formula	symmetry	theory	shear elastic modulus [GPa]	tensile modulus [GPa]
SnAs	P63/mmc	r²SCAN+rVV10	17	45
Zn3Mn4GeN8	R3m	r2SCAN meta-GGA	61	162